First-principles data

[r2SCAN+rVV10] pristine W(110), reaction Ru(tmm)(CO)3 → C7H5O3Ru* + H* (by C-H scission; Ru(tmm)(CO)3 = tricarbonyl(trimethylenemethane)ruthenium) at a full inhibitor layer of 3-hexyne (bound by hexyne → C6H9* + ½ H2; 3.4 per nm²), less one molecule per cell,, simulation cell cross-section 1.48 nm² (remark: not checked against measurements): transition-state level, with the zero of energy at the separated reactants = -0.23 eV, activation barrier relative to the adsorbed state = 0.84 eV, shift of the transition-state energy by the inhibitor, inhibited less uninhibited surface, each at its best site = 5.55 eV, reaction energy before product desorption, relative to the separated reactants = -1.11 eV
[DFT (r2SCAN)] am-In2O3, O atom (neighbours In at 2.12 Å (which has 5 O), In at 2.22 Å (5 O), In at 2.24 Å (5 O), In at 2.50 Å (6 O); 3.56 Å from the defect) at an O vacancy holding one H (charge 0; as H on metal; the missing O was bonded to 3 In; nearest metals In at 2.1 Å, In at 2.5 Å, In at 2.5 Å, In at 3.3 Å and In at 3.6 Å) (remark: not checked against measurements; a learned potential made the glass; it may ionize in a larger cell; this form is never the stable one in HSE06): Fermi contact coupling A_iso of ¹⁷O = -42.2 MHz, principal value of A(¹⁷O) with the smallest magnitude = -32.8 MHz, intermediate-magnitude ¹⁷O A-tensor principal component = -33.2 MHz, principal value of A(¹⁷O) with the largest magnitude = -60.6 MHz
[PBEsol on r2SCAN geometries] interstitial Pb in a-SiCN:H with 39 at.% H, charge: 0, configurational average over supercells (remark: not checked against measurements; the glass is a bond-switching model; a lower path may be missing; charge or spin leaves the guest in some cells; an electronic state is unsure): overall barrier to travel 10 Å from the most stable position = 2.87 eV
[CCSD(T)//ωB97X-D3(BJ)] gas-phase ion-pair formation e⁻ + WO(NMe2) → WO⁺ + NMe2⁻ + e⁻ (remark: not checked against measurements): minimum energy thermochemically required for the reaction at 0 K = 10.90 eV
[r2SCAN+rVV10 on rescaled rev-vdW-DF2 geometries] Si in place of one Ta atom 0.6 Å below the N-terminated ε-TaN(10-11) surface (remark: the same calculation in rev-vdW-DF2 missed its lab check on pure metals; reference state: metastable, as a structure with a displaced host atom lies lower): E_seg (vs. equivalent site 3.7 Å deep, negative when this site is preferred) = -3.36 eV
[DFT (r2SCAN)] diffusion of the Al vacancy along the Σ7 (321)[-111] symmetric tilt grain boundary in CsCl-type RuAl (remark: not checked against measurements; not relaxed in its magnetic state): E_segr vs the same defect in bulk RuAl (<0 = bound) = -1.51 eV
[rev-vdW-DF2] the reaction SiCl3N(C(CH3)(NCH3))(CH3)* → SiCl2N(C(CH3)(NCH3))(CH3)* + Cl* on Si-terminated IrSi(011) (axes b < a < c) (remark: this method missed its lab check; DFT didn't follow the whole path): transition-state level on the energy profile, with the gas-phase reactant as zero = -0.95 eV
[r2SCAN+rVV10] monoclinic (P21/c) Hf0.5Zr0.5O2 with Al on 12.5% and Ce on 6.25% of cation sites and compensating vacancies on 3.12% of O sites, relaxed lattice parameters and positions (zero stress), one Hf13Zr13Al4Ce2O62 SQS, no configurational averaging: Born effective charge Z* of Al (average) = 3.35 e, Born effective charge Z* of Hf (average) = 5.10 e, Born effective charge Z* of Zr (average) = 5.24 e, Born effective charge Z* of Ce (average) = 5.24 e, Born effective charge Z* of O (average) = -2.55 e
[B2GP-PLYP-D3(BJ)//ωB97X-D3(BJ)] gas-phase dissociative electron attachment e⁻ + AlCl2(StBu) → AlCl2⁻ + StBu (remark: not checked against measurements): minimum energy thermochemically required for the reaction at 0 K = 1.58 eV
[PBEsol ΔSCF on r2SCAN+rVV10 geometries] α-cristobalite SiO2(101) surface with 4.9 single silanol groups per nm², V atom (bonded to O and 3 Cl, and to O of the surface) of intact adsorbed VOCl3, surface coverage 0.61 nm⁻² (remark: not checked against measurements; less sure, as electrons probably drifted into a level that the hole pulls down; less sure for a transition metal in a compound): ΔBE(V 2p3/2) vs. V bonded to O and 3 Cl in VOCl3(g) = -0.88 eV
[r2SCAN+rVV10] bare C54-TiSi2(001), surface Ti atom (bonded to 8 Si, and to Br of the adsorbate; level with the adsorbate-free surface's top heavy atom) beside intact adsorbed HBr, coverage 0.64 per nm² (remark: the thin slab distorts; the surface is metastable, as it has a lower form; at best metastable, as a reacted form is lower): smallest bond length d(Ti–Si) = 2.55 angstrom, longest Ti-Si bond distance = 2.88 angstrom, bond length between surface Ti and adsorbate Br = 2.76 angstrom
[r2SCAN+rVV10] bare β-Si3N4(10-10), etch step *NH + HF(g) → F (on 1 Si) + *NH-H (HF splitting its H-F bond; once the site has reacted with 1 HF), 1.32 nm² cell (remark: the surface is metastable, as it has a lower form): length of the newly formed N–H bond in the product = 1.02 angstrom
[transition-state theory on r2SCAN-D4//PBE0-D3(BJ)] gas-phase reaction CrCp2 + H2O → CrCp(OH) + CpH (remark: not checked against measurements; the saddle lies below the separated products; a ground state's spin is unsure; the products need a change of spin; the barrier from the reactants' complex may be much higher): log10 of the pseudo-first-order rate coefficient (s⁻¹) at 200 °C under 100 Pa of the co-reactant = -9.5, log10 of the pseudo-first-order rate coefficient (s⁻¹) at 300 °C under 100 Pa of the co-reactant = -7.4, log10 of the pseudo-first-order rate coefficient (s⁻¹) at 400 °C under 100 Pa of the co-reactant = -5.9
[DFT-PBEsol] samarium-doped HfO2 in the polar Pca2_1 phase, Sm on 12.5% of cation sites with compensating V_O on 3.12% of O sites, fully relaxed, one Hf28Sm4O62 SQS, uniform shift-across (SA) switching path through Pbcm, O passing through the cation planes (remark: the same calculation in r2SCAN+rVV10 missed its lab check; real films switch at far lower fields): homogeneous-switching coercive field from the path's steepest slope, forward = 21.9 MV/cm, Ec (intrinsic, max. path slope, backward) = 29.8 MV/cm
[DFT (LDA)] Lu-substituted wurtzite GaN (41.7% cation-site substitution), zero stress, single Ga28Lu20N48 SQS, monodomain state (remark: not checked against measurements): piezoelectric coefficient e33 = 1.90 C m⁻², piezoelectric coefficient e31 = -0.58 C m⁻², piezoelectric coefficient e15 = -0.28 C m⁻², effective piezoelectric stress coefficient e31,f of a clamped film = -1.80 C m⁻²
[DD-PBE0 on HSE06 geometries] alpha-quartz germanium(IV) oxide (space group P3121), N-on-O substitution, charge 0, spin 1/2, about C1 symmetry, nucleus: O with 2 Ge at 1.74 to 1.75 Å, 2.84 Å from the atom with the most spin: isotropic ¹⁷O hyperfine constant A_iso = -0.55 MHz, ¹⁷O anisotropic hfi parameter (A∥ − a)/2 = -2.28 MHz, ¹⁷O quadrupolar coupling constant CQ = -7.49 MHz, spin density integrated over the atom's Voronoi cell = 0.009 electrons